* tetragonal Cu2BeSiTe4 in #82: r2SCAN+rVV10 lattice thermal conductivity along the a axis at 300 K from the Boltzmann transport equation with r2SCAN 12.65 W/m-K, b-axis lattice thermal conductivity at 300 K from the Boltzmann transport equation with r2SCAN 12.65 W/m-K, c-axis phonon thermal conductivity κph at T = 300 K (Boltzmann transport equation, r²SCAN meta-GGA) 12.21 W/m-K, phonon MFP at 50% of cumulative κL at 300 K from the Boltzmann transport equation with r2SCAN 173.2 nm, κL (avg., isotopically pure, 300 K, r2SCAN-BTE) 12.95 W/m-K, relative weight of four-phonon processes in the scattering of heat-conducting phonons at 300 K from r2SCAN with van der Waals interactions 13.3 %
* hexagonal Sc2AsSe in #194: r2SCAN Ep,mid/Ep,max of the three principal plasma energies 1, solar absorption efficiency of a flat surface 61 %, visible light transmittance of a film 10 nm thick 49 %, plasmonic quality factor −ε1/ε2 at 633 nm 0.00, power reflection coefficient at 633 nm 30 %, polarization-dependent reflectance difference (633 nm) 5 points
* arsenopyrite-type RuAsS: HSE06+D3 calculated min. direct gap 2.08 eV, calculated band gap including spin-orbit coupling 1.60 eV, ρ 7.48 g/cm³, energy above the convex hull of competing phases 24 meV atom⁻¹; vs observed: optical gap = 1.2 eV (arsenopyrite type, 298 K, approximate, diffuse reflectance), density = 7.08 g/cm³ (arsenopyrite type, 298 K, X-ray density)
* rhombohedral Ti3Pd4 in #148: r2SCAN shear modulus of elasticity 20 GPa, elastic modulus 59 GPa
* Cu2ZnSiSe2S2 in Pc, temperature: 600, bands: hse06, carriers: electrons, doping: 19: strained cells' levels (r2SCAN, without spin-orbit coupling) deformation potential constant E1 for electrons 7.0 eV
* triclinic Na3HgF7 in #1: HSE06 calculated min. direct gap 1.36 eV
* rhombohedral Dy3Cd8 in #166: r2SCAN+rVV10, from the optical spectrum conduction-electron plasma energy 2.90 eV
* cubic Zr3InC4 in #221: anisotropic Eliashberg theory in r2SCAN r2SCAN superconducting critical temperature from the anisotropic Eliashberg equations with any spin–orbit coupling (SOC) correction applied 0.0 K
* RhPdB in Fdd2, (331) surface: r2SCAN specific surface energy 2.0 J m⁻²
* monoclinic Pb2Ti4O9F2 in #12: AMSET without the carriers' screening of phonons (r2SCAN's bands fitted to HSE06's, with spin-orbit coupling) polar optical phonon (POP) fraction of intrinsic hole scattering at 300 K 98 %, ratio of the maximum p-type power factor along the best axis to the worst-axis power factor at the same carrier concentration (AMSET, 300 K) 81.1, peak thermoelectric power factor (PF) for holes along the most favorable axis calculated with AMSET at 300 K 6.5 μW/(cm K²), AMSET electrical conductivity at 300 K for a hole concentration of 10¹⁹ cm⁻³ 11 S/cm, hole mobility at p = 10¹⁹ cm⁻³ and 300 K (AMSET) 7 cm2/V·s
* rhombohedral Y3Pd2 in #148, (10-10) facet: LDA specific surface energy 1.2 J m⁻²
* triclinic Hg8Pb3 in #2, (0 1 -2) facet: r2SCAN specific surface energy 0.3 J m⁻²
* chalcopyrite silver gallium ditelluride: HSE06 Nv*K* for holes (HSE06) 0.9, mh* in the lightest direction (HSE06) 0.24 mₑ, maximum effective mass of holes over all directions with the HSE06 hybrid functional 0.51 mₑ, min[E_VB1(k) − E_VB2(k)] for the top two valence bands near the VBM (HSE06) 0.10 eV, assured hole Fermi surface complexity factor (HSE06) 0.9, assured DOS mass md* for holes from HSE06 0.36 mₑ
* Pb2Lu2O7 in Fd-3m: DD-RSH-CAM with spin-orbit coupling calculated excess of the smallest direct bandgap over the fundamental bandgap at the DD-RSH-CAM level 0.00 eV
* cubic Ba12In3O4 in #204: r2SCAN+rVV10 mean interband contribution to Im ε between 800 and 2500 nm 18.1, average C_abs/V of a small sphere in water (λ = 700–1350 nm) 11.0 μm² per μm³, average C_abs/V of a small sphere in water (λ = 400–700 nm) 28.1 μm² per μm³
* CaSnCl4 in C2/m: HSE06 calculated VBM–CBM gap 3.9 eV
* K6PbSe4 in P63mc: r2SCAN+rVV10 V/N 35 Å³/atom
* AgNpSe2 in P21/c: r2SCAN with independent particles and HSE06's gap polarization anisotropy of the absorption onset 0.20 eV, independent-particle electronic dielectric constant 8.72, theoretical maximum solar cell efficiency for a film 30 nm thick 9.3 %, absorption coefficient at 589 nm 7.68 per μm
* monoclinic lead chromate oxide in #12: G0W0 from r2SCAN hole complexity factor (G0W0) 2.7, minimum directional hole effective mass (G₀W₀) 1.50 mₑ, assured Fermi surface complexity factor for holes from G0W0 2.7, assured G0W0 hole DOS effective mass 4.47 mₑ
* cubic Ca6HfO8 in #225: HSE06 calculated min. direct gap 5.85 eV
* Ti3Nb in Pmmn: r2SCAN bulk modulus 127 GPa
* monoclinic Hf5ZrN5 in #12: r2SCAN magnetization M 0.0 Bohr magnetons per atom
* monoclinic TiSi2O6 in #15: HSE06 magnetization M 0.0 Bohr magnetons per atom
* trigonal Ti2Re in #164, (01-12) facet: r2SCAN E_vac − EF 4.0 eV